formula  space group  functional  volume [Å³/atom]
BaBi₂O₄  C2/m  r2SCAN  21.5